Calculated properties

formula	symmetry	case	method	result
TaMoSe4	C2/m	2D sheet, layer count 1	PBE+D3(BJ)	average DOS within approximately ±0.2 eV of the Fermi level 0.613 states/eV per atom
Mn2CuAl (110)	Pmmm	thickness t = 4.3 Å	PBEsol	total magnetic moment per atom 1.7 μB/atom
Ta3NbSe8	P-6m2	-	PBE+D3(BJ)	enthalpy of formation -0.8 eV atom⁻¹
Al2ZrO5	Cmcm	-	LDA	enthalpy of formation -3.4 eV atom⁻¹